Hf₃Cu₄SiGe (space group P6̄)
functional: HSE06
remark: doubtful: it includes the strain energy of another functional's geometry
formation energy: -0.5 eV/atom

SnGe2Si5 (space group Pmm2)
functional: LDA
formation energy: 0.1 eV/atom

Rb₂SiH₅F (space group I4mm)
functional: r2SCAN
formation energy: -0.8 eV/atom

VMoCr₂C₂ (space group Pm)
functional: RPA@r²SCAN
formation energy: -0.2 eV/atom

Cd₂SnGeAs₂Sb₂ (space group P1)
functional: r2SCAN
formation energy: -0.1 eV/atom

La₂GaTe (space group R3̄m)
functional: HSE06
formation energy: -1.2 eV/atom

Ga₂AsSb (space group Amm2)
functional: PBEsol
formation energy: -0.2 eV/atom

C₅H₈BrIN₂OS (space group P1̄)
functional: HSE06+D3(BJ)
formation energy: -0.3 eV/atom

Nb₂Co₂SiGe (space group P4̄m2)
functional: WC
remark: doubtful: it includes the strain energy of another functional's geometry
formation energy: -0.6 eV/atom

V₄AuAlSi₂ (space group P6̄m2)
functional: HSE06
formation energy: 0.0 eV/atom

Hf₄O₄TeS₃ (space group Pmm2)
functional: rev-vdW-DF2
formation energy: -2.6 eV/atom

RhGa₂ (space group P4/mmm)
functional: LDA
formation energy: -0.5 eV/atom

Hf2Co2Cu (space group P4/mbm)
functional: PBEsol
formation energy: -0.3 eV/atom

ZnIn₄P₄S (space group R3m)
functional: SCAN
remark: doubtful: it includes the strain energy of another functional's geometry
formation energy: -0.4 eV/atom

Zr₅TeS₃ (space group Cm)
functional: PBEsol
formation energy: -1.3 eV/atom

GaTaO4 (space group P1)
functional: AM05
remark: doubtful: it includes the strain energy of another functional's geometry
formation energy: -2.5 eV/atom